[transition-state theory on HSE06-D3(BJ)//r2SCAN+rVV10] a-SiO₂ with a surface OH coverage of 4.1 per nm², reaction O-H* + HfCl4 → O-HfCl3* + HCl at a full inhibitor layer of 1,3-diisopropylimidazol-2-ylidene (bound by IiPr + H* → C9H17N2*; 0.7 per nm²), in-plane cell area 1.45 nm², pressure of the gas 10 Pa (remark: not checked against measurements; one patch of a glass that a learned potential made; the slab has a lower form; with estimated vibrations): log10 of the net rate per site in s⁻¹ at 150 °C, ignoring competing reactions = -1.4, log10 of the net rate per site in s⁻¹ at 250 °C, ignoring competing reactions = 1.4, log10 of the net rate per site in s⁻¹ at 350 °C, ignoring competing reactions = 3.2
[transition-state theory on ωB97M-V//r2SCAN+rVV10] a-Si₃N₄ surface bearing 4.3 NH₂ groups and 4.3 NH groups per nm², reaction Ru(dmbd)(CO)3 → RuC9H10O3(NH2)* (in which the surface's Si-N bond parts, with what it took from the surface in brackets; Ru(dmbd)(CO)3 = tricarbonyl(2,3-dimethylbutadiene)ruthenium) at a full inhibitor layer of acetic acid (bound by AcOH + NH2* → C2H3O2* + NH3; 4.3 per nm²), less one molecule per cell,, in-plane cell area 1.16 nm², pressure of the gas 10 Pa (remark: not checked against measurements; an unconfirmed saddle; its edge-sharing tetrahedra may be unusually reactive; one patch of a glass that a learned potential made; the slab has a lower form; with estimated vibrations): log10 of the net rate per site in s⁻¹ at 150 °C, ignoring competing reactions = -15.4, log10 of the net rate per site in s⁻¹ at 250 °C, ignoring competing reactions = -13.1, log10 of the net rate per site in s⁻¹ at 350 °C, ignoring competing reactions = -12.2
[transition-state theory on optB88-vdW//r2SCAN+rVV10] a-HfO₂ with a surface OH coverage of 6.7 per nm², reaction Hf(NEtMe)4 → HfC12H32N4(H)* (in which the surface's O-H bond parts, with what it took from the surface in brackets; Hf(NEtMe)4 = tetrakis(ethylmethylamido)hafnium) at a full inhibitor layer of acetylacetone (enol) (bound by Hacac + OH* → C5H7O2* + H2O; 3.3 per nm²), in-plane cell area 1.19 nm², pressure of the gas 10 Pa (remark: not checked against measurements; a product has no bond to the surface, and might desorb; crowded by its periodic images; one patch of a glass that a learned potential made; the product can fall back, so it assumes a further step that takes 1 s; with estimated vibrations): log10 of the net rate per site in s⁻¹ at 150 °C, ignoring competing reactions = -22.8, log10 of the net rate per site in s⁻¹ at 250 °C, ignoring competing reactions = -22.3, log10 of the net rate per site in s⁻¹ at 350 °C, ignoring competing reactions = -22.0
[transition-state theory on r2SCAN+rVV10] bare Ru(0001), reaction Hf(NMe2)4 → Hf(NMe2)3* + NMe2* (Hf(NMe2)4 = tetrakis(dimethylamido)hafnium) at a full inhibitor layer of HCOOH (bound by HCOOH → CHO2* + ½ H2; 7.6 per nm²), less one molecule per cell,, 1.57 nm² cell, gas at 10 Pa (remark: not checked against measurements; the inhibitors move aside, over an unknown barrier; the product can fall back, so it assumes a further step that takes 1 s; with estimated vibrations): log10 of the net rate per site in s⁻¹ at 150 °C, ignoring competing reactions = -7.8, log10 of the net rate per site in s⁻¹ at 250 °C, ignoring competing reactions = -10.1, log10 of the net rate per site in s⁻¹ at 350 °C, ignoring competing reactions = -11.6